When PbGeSi2O8 (space group C2/m) is calculated with r2SCAN, the conduction-band effective mass is 0.30 m_e.
When Al2AsPO8 (space group P222) is calculated with PBE+D3(BJ), the conduction-band effective mass is 0.67 m_e.
When AlGaO3 (space group R3c) (+3.6% biaxial strain in the (0001) plane, other dimensions held) is calculated with r2SCAN, the conduction-band effective mass is 0.32 m_e.
When InSc3N4 (space group P-6m2) (+2.25% shear strain between [11-20] and [0001]) is calculated with PBE, the conduction-band effective mass is 0.24 m_e.
When SnGeSi2O8 (space group P1) (+1.2% biaxial strain in the (001) plane) is calculated with PBEsol, the conduction-band effective mass is 0.63 m_e.
We ran rev-vdW-DF2 on ZnCl2 (space group R-3m) (in the MnCl2 lattice) and found that its conduction-band effective mass is 0.37 m_e.
When Ge5SSeTe3 (space group Cm) (uniaxial ε_[010] = +3%, ε⊥ = 0) is calculated with LDA (remark: doubtful: the gap is so narrow that the bands may be inverted), the conduction-band effective mass is 0.19 m_e.
When Na4RbK3Se4 (space group P-43m) is calculated with PBEsol, the conduction-band effective mass is 0.27 m_e.
We ran LDA on MoLaMgNaO6 (space group F-43m) and found that its conduction-band effective mass is 0.97 m_e.
We ran LDA on Bi2O2BrI (space group P4mm) and found that its conduction-band effective mass is 0.38 m_e.
We ran r2SCAN on GaIn3P4 (space group Cm) and found that its conduction-band effective mass is 0.09 m_e.
We ran GLLB-SC on Si2GeO6 (space group C2) (under uniaxial strain of +0.75% in the [100] direction) and found that its conduction-band effective mass is 0.60 m_e.
When ZnMgO2 (space group P3m1) (under uniaxial strain of +1% in the [0001] direction) is calculated with PBEsol (remark: doubtful: the differences between the cells may be largely numerical noise or rounding), the conduction-band effective mass is 0.25 m_e.
When HfZr3O8 (space group Pmm2) is calculated with r2SCAN, the conduction-band effective mass is 0.86 m_e.
When ScAl3N4 (space group P3m1) is calculated with PBEsol, the conduction-band effective mass is 0.93 m_e.
We ran PBEsol on TiRuO3 (space group R3c) (at 2.5 GPa) and found that its conduction-band effective mass is 0.84 m_e.
When YGaIn2N4 (space group Pm) (pressure: 3 GPa) is calculated with LDA, the conduction-band effective mass is 0.12 m_e.
We ran r2SCAN+rVV10 on Ge3Si11 (space group Imm2) (pressure: 6 GPa) and found that its conduction-band effective mass is 0.28 m_e.
We ran PBEsol on CdZnGeO4 (space group Imma) and found that its conduction-band effective mass is 0.19 m_e.
We ran PBEsol on Ga4ScYN6 (space group Cm) and found that its conduction-band effective mass is 0.47 m_e.
We ran WC on A-La2O3 (biaxially strained by +1.5% in the (10-10) plane) (remark: doubtful) and found that its conduction-band effective mass is 1.45 m_e.
We ran optB86b-vdW on TiBa2OF6 (space group Cc) (remark: doubtful) and found that its conduction-band effective mass is 7.37 m_e.
When Cd2Zn2S3Se (space group R3m) is calculated with r2SCAN, the conduction-band effective mass is 0.15 m_e.
We ran PBEsol on WHfO5 (space group I4mm) (pressure: 6 GPa) and found that its conduction-band effective mass is 0.42 m_e.
When InP3O9 (space group Cc) (+1.6% biaxial strain in the (001) plane, other dimensions held) is calculated with PBE, the conduction-band effective mass is 0.62 m_e.
When ScF3 (space group Pm-3m) is calculated with PW91 (remark: doubtful), the conduction-band effective mass is 1.61 m_e.
We ran PBE on β-Li3AsO4 (under biaxial strain of +1.5% in the (001) plane, other dimensions fixed) and found that its conduction-band effective mass is 0.60 m_e.
When Cu5Ag3O4 (space group Cm) (under biaxial strain of +3% in the (001) plane, other dimensions fixed) is calculated with vdW-DF-cx (remark: doubtful: the gap is so narrow that the bands may be inverted), the conduction-band effective mass is 0.89 m_e.
We ran PBE on WMoTe4 (space group P-6m2) and found that its conduction-band effective mass is 0.42 m_e.
When beta-B2HfO5 is calculated with PBE, the conduction-band effective mass is 2.07 m_e.
When Zn2Be3Mg3S8 (space group C2/m) (pressure: 2 GPa) is calculated with WC, the conduction-band effective mass is 0.56 m_e.
When K2NaGaP2 (space group Ibam) is calculated with revPBE, the conduction-band effective mass is 0.19 m_e.